Simulation summary

With DFT-r2SCAN, we obtain for Ba₂Bi₂O₇ (Imma) a maximum phonon wavenumber of 640 1/cm, a phonon band centre of 275 1/cm, a Debye characteristic temperature from the first moment of the phonon spectrum of 527 K, a widest phononic band gap of 17 1/cm, an E_ZPE of 51.1 meV/atom and an isochoric specific heat capacity (298 K) of 0.286 kJ/(kg K).
Calculations on cuprous hexafluoroantimonate (CuSbF₆) (Fm3̄m) with DFT-r2SCAN (remark: has imaginary modes; may be too low, without LO-TO splitting) yield a maximum phonon wavenumber of 570 1/cm.
With DFT-r2SCAN, we obtain for BaMgZnS3 (Cmcm) a maximum phonon wavenumber of 364 1/cm, a maximum ωLO(Γ) of 364 1/cm, a phonon band centre of 183 1/cm, a Debye characteristic temperature from the first moment of the phonon spectrum of 352 K, a widest phononic band gap of 0 1/cm and an E_ZPE of 34.1 meV/atom.
With r2SCAN+rVV10, we obtain for Mo₃Te₂Se₂S₂ (P3m1) (remark: has imaginary modes; may be too low, without LO-TO splitting) a maximum phonon wavenumber of 442 1/cm.
Calculations on elpasolite Rb₂NaCrF₆ with r2SCAN+U yield a maximum phonon wavenumber of 580 1/cm, a maximum ωLO(Γ) of 578 1/cm, a phonon band centre of 238 1/cm, a Debye characteristic temperature from the first moment of the phonon spectrum of 458 K, a widest phononic band gap of 110 1/cm and an E_ZPE of 44.4 meV/atom.
With DFT-r2SCAN, we obtain for CsGa₃(SeO₃)₂F₆ (P6₃mc) a maximum phonon wavenumber of 898 1/cm, a maximum ωLO(Γ) of 898 1/cm, a phonon band centre of 330 1/cm, a Debye characteristic temperature from the first moment of the phonon spectrum of 633 K, a widest phononic band gap of 218 1/cm and an E_ZPE of 61.3 meV/atom.
Calculations on barium hydride iodide (BaHI) (P4/nmm) with r2SCAN+rVV10 yield a maximum phonon wavenumber of 914 1/cm, a maximum ωLO(Γ) of 914 1/cm, a phonon band centre of 302 1/cm, a Debye characteristic temperature from the first moment of the phonon spectrum of 579 K, a widest phononic band gap of 567 1/cm and an E_ZPE of 56.1 meV/atom.
Calculations on Mg₃Mo₂Al₁₈ (Fd3̄m) with DFT-r2SCAN yield a maximum phonon wavenumber of 423 1/cm, a phonon band centre of 233 1/cm, a Debye characteristic temperature from the first moment of the phonon spectrum of 446 K, a widest phononic band gap of 17 1/cm, an E_ZPE of 43.2 meV/atom and an isochoric specific heat capacity (298 K) of 0.682 kJ/(kg K).
With DFT-r2SCAN, we obtain for Na2PdSe2 (Cmc21) a maximum phonon wavenumber of 249 1/cm, a maximum ωLO(Γ) of 249 1/cm, a phonon band centre of 140 1/cm, a Debye characteristic temperature from the first moment of the phonon spectrum of 269 K, a widest phononic band gap of 0 1/cm and an E_ZPE of 26.0 meV/atom.
With DFT-r2SCAN, we obtain for Cu₂HgSnSe₂S₂ (C2) (remark: may be too low, without LO-TO splitting) a maximum phonon wavenumber of 328 1/cm.
With r2SCAN+U, we obtain for MgNiF₆ (R3̄) a maximum phonon wavenumber of 715 1/cm, a maximum ωLO(Γ) of 715 1/cm, a phonon band centre of 348 1/cm, a Debye characteristic temperature from the first moment of the phonon spectrum of 668 K, a widest phononic band gap of 113 1/cm and an E_ZPE of 64.8 meV/atom.
With DFT-r2SCAN, we obtain for AgCrHfS₄ (Imma) a maximum phonon wavenumber of 381 1/cm, a phonon band centre of 208 1/cm, a Debye characteristic temperature from the first moment of the phonon spectrum of 399 K, a widest phononic band gap of 0 1/cm, an E_ZPE of 38.7 meV/atom and an isochoric specific heat capacity (298 K) of 0.339 kJ/(kg K).
With r2SCAN+rVV10, we obtain for MgSnBi₂ (I4̄2d) (remark: may be too low, without LO-TO splitting) a maximum phonon wavenumber of 241 1/cm.
With DFT-r2SCAN, we obtain for CaBi₄O₉ (P2/c) a maximum phonon wavenumber of 631 1/cm, a maximum ωLO(Γ) of 631 1/cm, a phonon band centre of 287 1/cm, a Debye characteristic temperature from the first moment of the phonon spectrum of 551 K, a widest phononic band gap of 0 1/cm and an E_ZPE of 53.4 meV/atom.
Calculations on CuZn₂AlSe₄ (I4̄2m) with DFT-r2SCAN yield a maximum phonon wavenumber of 371 1/cm, a maximum ωLO(Γ) of 371 1/cm, a phonon band centre of 171 1/cm, a Debye characteristic temperature from the first moment of the phonon spectrum of 327 K, a widest phononic band gap of 103 1/cm and an E_ZPE of 31.7 meV/atom.
Calculations on Pb2PdCl6 (P21/c) with r2SCAN+rVV10 yield a maximum phonon wavenumber of 332 1/cm, a maximum ωLO(Γ) of 332 1/cm, a phonon band centre of 140 1/cm, a Debye characteristic temperature from the first moment of the phonon spectrum of 268 K, a widest phononic band gap of 23 1/cm and an E_ZPE of 26.0 meV/atom.